compound & space group & case & functional & remark & result \\
\hline
InGaZnO4 in a low-density amorphous state at 5.24 g/cm³ & - & H atom (neighbours Ga at 1.58 Å (which has 3 O); nearest O at 2.70 and 2.77 Å; H at 2.23 Å) at an O vacancy holding two H (charge 0; as two H on metals; the missing O was bonded to 2 In and 1 Ga; nearest metals Ga at 1.8 Å, In at 2.3 Å, In at 2.4 Å, Ga at 3.2 Å and Ga at 3.4 Å) & LAK on r2SCAN geometries & such values missed their lab check, which had only other elements; a learned potential made the glass & ²H QCC (C_Q) 0.080 MHz; quadrupolar asymmetry parameter ηQ 0.04 \\
amorphous indium-zinc oxide (1:1 In:Zn) & - & In atom (neighbours O at 1.99, 2.02, 2.09 and 2.16 Å; nearest metal In at 3.04 Å; 2.07 Å from the defect) at an O vacancy (charge +2; the missing O was bonded to 4 In; nearest metals In at 2.1 Å, In at 2.3 Å, In at 2.3 Å, In at 2.6 Å and Zn at 3.0 Å) & LAK ΔSCF on r2SCAN geometries & not checked against measurements; a learned potential made the glass; without the cell's charged background, about 0.2 eV higher per unit of positive charge & In 3d core-level binding energy shift relative to the In average in the defect-free film 0.27 eV \\
amorphous Si4O5N2 & - & reaction Si-N + NH3 → Si-NH2 + H-N of one molecule with one Si-N bond, at one 1.76 Å bond picked as typical, with the attacked Si bonded to 3 O and 1 N, and the leaving N to 3 Si at angles of 111° and 119° to the bond, in the product & r2SCAN+rVV10 & a learned potential made the glass & Bader effective charge of the Si being attacked 3.21 e; leaving N Bader charge -1.96 e; partial charge (Bader) on the molecule's N -1.60 e; Bader effective charge of the H atom that undergoes transfer 0.44 e \\
gaseous WCpH & - & name: (cyclopentadienyl)hydridotungsten & ωB97X-D3(BJ) & - & length of the shortest bond between central W and ligand C 2.131 Å; maximum W–C distance (central atom to ligand) 2.310 Å; center-to-ligand W-H separation 1.814 Å; ∠Cp–W–H 171 ° \\
the rock-salt TaC(001) / bcc Mo(110) junction & - & listed from the bottom up, matched at 5:7 surface cells, strained by up to 0.6%, each crystal's close-packed rows turned from the last one's by 9° & r2SCAN + Landauer transport & this method missed its lab check on sharp joins of pure metals; an idealized interface & areal resistance 1.55 fΩ m²; mean electron reflection coefficient for incidence from the bottom TaC layer 57.0 %; mean electron reflection probability for incidence from the upper Mo 65.9 %; Landauer conductance divided by cross-sectional area 0.3956 ×10¹⁵ S/m² \\
gas-phase reaction Zr(MeCp)H3 → Zr(MeCp)H2 + H & - & - & PBE0-D3(BJ) & not checked against measurements & BDE_298 295.2 kJ mol⁻¹; reaction entropy at a temperature of 298 K and a pressure of 1 bar 124 J/(mol K) \\
amorphous SiO2 with 4.1 OH per nm² & - & reaction [C7H17NO2Si]H* + Ru(EtCp)2 → [C7H17NO2Si]Ru(EtCp)* + EtCpH (Ru(EtCp)2 = bis(ethylcyclopentadienyl)ruthenium) at a full inhibitor layer of (3-aminopropyl)triethoxysilane (bound by APTES + H* → SiC7H18NO2* + C2H6O; 1.4 per nm²), less one molecule per cell,, 1.45 nm² cell, gas at 10 Pa & transition-state theory on ωB97M-V//r2SCAN+rVV10 & not checked against measurements; an unconfirmed saddle; one patch of a glass that a learned potential made; the slab has a lower form; with estimated vibrations & log10 of the first-order rate constant for reaction of the adsorbed species, in s⁻¹, at 250 °C -22.2 \\
slab model of the orthorhombic Pca21 ZrO2 (110) surface (free-standing, 8 cation layers) & - & polar axis c, with 1 × (O added as a peroxide) on each face per 37 Å² cell & one-shot HSE06 on r2SCAN+rVV10 orbitals and geometries & not checked against measurements; the k-mesh can miss a band edge & depth of the bulk conduction band minimum below the mean vacuum level of the two faces 1.77 eV \\
Si0.5Ge0.5(100)-(2×1), with one H on each dimer atom & - & band of the bend of GeH bonded to Ge and two Si (mixed with the bend of GeH bonded to three Si; 2 modes per cell) at the reacting site before the step Si-H* + MoO2Cl2 → Si-MoO2Cl* + HCl, 1.2 nm² cell & rev-vdW-DF2 & not checked against measurements; one random arrangement of the alloy & IR intensity per cell from the dynamic dipole normal to the surface 0.2 km/mol \\
bare Co(0001) & - & bis(dimethylamino)dimethylsilane adsorbed, 0.84 nm² cell, gas at 10 Pa & transition-state theory on optB88-vdW//r2SCAN+rVV10 & not checked against measurements; crowded by its periodic images & base-10 logarithm of the equilibrium fractional coverage of the intact adsorbate at 250 °C, without reactions -4.9 \\
adsorbate-free Ru(0001) surface & - & ordered monolayer of the thiol C11H25NS (R-SH → RS* + ½ H2, R = 11-aminoundecyl), 4.54 molecules per nm², 2 per cell & r2SCAN+rVV10 on rev-vdW-DF2 geometries & not checked against measurements & energy change per molecule on reaction of the gas with the uncoated surface (negative if energy is released) -3.30 eV; surface work function prior to functionalisation 5.16 eV \\
antipolar o-ZrO2 (Pbca) with Ce substituted at 6.25% of the cation sites & - & stress-free, one quasi-random Zr30Ce2O64 cell & HSE06 on r2SCAN+rVV10 geometries & not checked against measurements & calculated E_gap (counting any defect levels) 4.13 eV \\
CuCl2(001) & - & reaction Cu* + TMEDA(g) → Cu(TMEDA)* (TMEDA = tetramethylethylenediamine) at a top Cu atom (originally bonded to 4 Cl), 1.67 nm² cell & HSE06-D3(BJ)//r2SCAN+rVV10 & not checked against measurements; a lower magnetic state may exist; a state may be metastable; its electronic state is in doubt & ΔE of ligand uptake -0.68 eV \\
the gas-phase dissociation Co(allyl)(CO)⁺ → Co(allyl) + CO⁺ & - & - & ωB97M-V//ωB97X-D3(BJ) & not checked against measurements; spin-contaminated & dissociation energy D_0 9.12 eV \\
cubic PdAl & P213 & (201) surface plane, outer planes as cut: Al/Al/Pd/Pd at depths of 0.0/0.3/0.5/0.7 Å & RPBE//rev-vdW-DF2 & not checked against measurements & E_vac − EF 4.28 eV \\
the aqueous cleavage of the B-N bond of B(OH)2-NHB(NH2)2 (a cluster model of boron nitride) by HF2⁻ & - & 3 further explicit waters, etchant at 1 mol/L, associative path & ωB97M-V/SMD//B3LYP-D4 & this method missed its lab check & ΔG‡(25 °C, largest rise from reactants or any earlier minimum) 58.6 kJ mol⁻¹; base-10 logarithm of the per-bond Eyring rate in s⁻¹ at 25 °C and an etchant concentration of 1 mol L⁻¹ 2.5; log k2 (Eyring, per bond, k2 in M⁻¹ s⁻¹, 25 °C, infinite dilution) 2.5 \\
metal-insulator-metal stack of monoclinic (010) HfO2 with (001) TiN electrodes and an additional oxygen dose of 3.7 × 10¹⁴ atoms/cm² & - & Hf atom (bonded to 1 N at 1.99 Å and 5 O at 2.04 to 2.36 Å; bonded to the added N; 3.0 Å into the monoclinic HfO2(010) from the electrode's outer plane) at interstitial N (1.7 Å into the monoclinic HfO2(010) from the electrode's outer plane) in a stack & PBEsol ΔSCF on r2SCAN geometries & atoms' shifts narrowly missed their lab check; one small model of the interface; includes a wider rearrangement of the stack; the shift's zero is unsure by a few tenths of an eV; the frozen core made Hf's shifts 21% too large in test molecules & hafnium 4f core-electron binding energy relative to its average between 3 and 5.5 Å from the metal in defect-free monoclinic HfO2(010) -0.81 eV; Hf 4f initial-state BE shift relative to the average for atoms between 3 and 5.5 Å from the metal in pristine monoclinic HfO2(010) -0.54 eV; Hf 4f ΔBE, final-state part (ref. mean line 3–5.5 Å from the metal in defect-free m-HfO2(010)) -0.27 eV \\
gaseous BCl2(O2CH) & - & name: dichloro(formato)borane & CCSD(T)//ωB97X-D3(BJ) & not checked against measurements & first vertical ionization energy 11.70 eV; adiabatic IP 10.74 eV; adiabatic electron affinity 0.79 eV; first VDE of the corresponding monoanion 2.59 eV \\
the aqueous equilibrium [Ni(H2O)6]²⁺ + C5H7NO4²⁻ ⇌ [Ni(C5H7NO4)(H2O)3] + 3 H2O & - & ligand, in any protonation state: L-glutamate & ωB97M-V/SMD//B3LYP-D4 with no outer waters & this method missed its lab check; the method's mean absolute error on like measurements is 8.1 log units & decadic logarithm of the complexation constant at 25 °C 21.9; ΔG° of reaction at 25 °C -124.7 kJ mol⁻¹ \\
amorphous phase of In-Ga-Zn-O with 3:1:1 cation stoichiometry & - & O atom (of a hydroxyl; neighbours In at 2.20 Å (which has 5 O), In at 2.21 Å (6 O), In at 2.38 Å (6 O); H at 1.009 Å; 1.01 Å from the defect) at interstitial H (charge +1; as a hydroxyl; nearest metals In at 2.6 Å, In at 2.6 Å, In at 2.8 Å, In at 2.9 Å and In at 3.1 Å), 1 eV broadening, energy scale calibrated to ZnO's measured peak & LAK with a full core hole on r2SCAN geometries & not checked against measurements; a learned potential made the glass & O K-edge absorption cross section at the 1st of 2 peaks 0.88 Mb; maximum cross-section σ_max of O K-edge absorption peak 2 of 2 1.61 Mb \\
tetragonal Al3Zr & I4/mmm & exchange of a host Zr atom with a neighboring Zr vacancy, 4 Å jump with fractional vector 0, -1, 0, D023 structure & r²SCAN & not checked against measurements; may depend on the cell's size; the crystal distorts easily, so it may depend on the cell; another atom leaves its site on the way; the jump passes through an intermediate minimum & migration energy Em 5.27 eV \\
Si & - & interstitial arsenic, charge +1, no free-carrier scattering, 1e20 defects/cm³ & PBEsol (partly with r2SCAN force constants) + T-matrix and Boltzmann transport & the same calculation in r2SCAN missed its lab check on dopants that give free carriers; from a small supercell, whose images affect the defect strongly & mean defect scattering rate of 1 THz phonons 0.61 ns⁻¹; mean defect scattering rate of 1.5 THz phonons 4.6 ns⁻¹; mean defect scattering rate of 2 THz phonons 34 ns⁻¹; mean defect scattering rate of 3 THz phonons 220 ns⁻¹; mean defect scattering rate of 4 THz phonons 140 ns⁻¹; mean defect scattering rate of 6 THz phonons 150 ns⁻¹ \\
amorphous Al2O3 with 7.2 OH per nm² & - & reaction MoCl5 → MoCl4* + Cl* at a full inhibitor layer of hexanethiol (bound by HexSH + OH* → C6H13S* + H2O; 4.5 per nm²), less one molecule per cell,, 1.11 nm² cell & r2SCAN+rVV10 & one patch of a glass that a learned potential made; the slab has a lower form & Mo–O distance between the reacting atoms in the transition state 2.04 Å; Cl–Al distance between the reacting atoms in the transition state 2.56 Å; Mo–Cl distance between the reacting atoms in the transition state 2.43 Å; O–Al distance between the reacting atoms in the transition state 1.89 Å \\
monoclinic HfO2 & P21/c & arsenic-for-oxygen substitution, on the O site with 3 Hf neighbours at a mean 2.08 Å, net spin 0 μB at charge +1 and 1 μB at charge 0 & r²SCAN & it has rearranged away from the named sites; a lower electronic state was found; one charge is never the lowest (negative U); such barriers missed their lab check, and real ones can be far lower & Marcus barrier for electron capture in charge state +1 0.01 eV \\